Ti2Co3Al3 [P-4m2] (+1.5% biaxial strain in the (001) plane, other dimensions held) was studied in DFT-PBE, where its average nearest-neighbor distance equals 2.649 Å, its min. Ti–1NN distance equals 2.646 Å and its longest Ti–neighbour distance in the first coordination sphere equals 2.771 Å.